Simulation summary

DFT (r2SCAN) gives v_Ir× in Ru3IrO8 (Immm) (Ir-rich chemical potentials) a formation energy of 3.12 eV.

DFT (r2SCAN) gives a neutral Fe vacancy in Fe2MnSi (Fm-3m) (Fe-rich) a formation energy of 0.80 eV.

r2SCAN+rVV10 predicts that v_Cl× in C10H14Cl4CoN4 (C2/c) (Wyckoff position 8f (0.1, 0.05, 0.63), in the Cl-rich limit) has a formation energy of 3.51 eV.

r2SCAN+rVV10 gives v_In× in InSn2Br5 (I4/mcm) (In-rich chemical potentials) a formation energy of 1.94 eV.

DFT (r2SCAN) predicts that v_O× in SrGeTeO6 (P312) (O-rich chemical potentials) has a formation energy of 3.09 eV.

DFT (r2SCAN) predicts that v_Al× in η2-CuAl (aluminum-rich environment, lattice site 2d at (x, y, z) = (0, 0.5, 0.5)) has a formation energy of 1.08 eV.

r2SCAN+rVV10 gives v_Cu× in chalcostibite CuSbS2 (Cu-rich chemical potentials) a formation energy of 0.62 eV.

DFT (r2SCAN) predicts that v_S× in YCdInS4 (Imma) (S-rich environment, lattice site 8h, frac. coords 0 0.02 0.25) has a formation energy of 3.02 eV.

DFT (r2SCAN) gives a neutral Ti vacancy in NiAs-type TiSe (P63/mmc) (Ti-rich) (remark: Another defect let the crystal relax to a form that is 12 meV per atom lower, so the crystal is unstable at 0 K, and these numbers are for the undistorted form) a formation energy of 0.71 eV.

DFT (r2SCAN) gives a neutral Ni vacancy in ScNiP (Pnma) (Ni-rich) a formation energy of 1.07 eV.

DFT (r2SCAN) predicts that a neutral Cu vacancy in SrCu2O2 (I41/amd) (Cu-rich) has a formation energy of 0.96 eV.

r2SCAN+rVV10 gives v_Cd× in MgCdGe2As4 (I-4) (Cd-rich chemical potentials) a formation energy of 2.32 eV.

DFT (r2SCAN) predicts that v_O× in pyrite-type MgO2 (O-rich chemical potentials) has a formation energy of 1.04 eV.

r2SCAN+rVV10 gives v_Te× in Cu2InAlTe4 (I-42m) (Te-rich chemical potentials) a formation energy of 2.67 eV.

DFT (r2SCAN) gives v_S× in ordered MgSe0.5S0.5 (R-3m) (S-rich chemical potentials) a formation energy of 4.81 eV.

DFT (r2SCAN) predicts that v_Ta× in Ta5N6 (P6_3/mcm) (Wyckoff 4d, x = 1/3, y = 2/3, z = 0, tantalum-rich growth) has a formation energy of -0.17 eV.